amorphous 1:2:1 indium-gallium-zinc oxide, mean spectrum of 64 random O atoms, undefected, smeared by 1 eV, with the energy correction that puts the ZnO peak at its measured position by LAK with a full core hole on r²SCAN geometries (remark: not checked against measurements; a learned potential made the glass) -> peak cross-section of the O K-edge absorption (the only peak) 0.95 Mb
amorphous oxide of In and Ga in the atomic ratio 1:2, O atom (neighbours Ga at 1.91 Å (which has 6 O), In at 2.09 Å (5 O), In at 2.23 Å (6 O)), defect-free, melt-quenched sample 7, broadened by 1 eV, energy scale aligned to the experimental peak of ZnO by r²SCAN with a full core hole (remark: not checked against measurements; a learned potential made the glass) -> peak cross-section of the O K-edge absorption (1st of 4 peaks) 0.89 Mb, peak cross-section of the O K-edge absorption (2nd of 4 peaks) 0.82 Mb, peak cross-section of the O K-edge absorption (3rd of 4 peaks) 0.66 Mb, peak cross-section of the O K-edge absorption (4th of 4 peaks) 0.48 Mb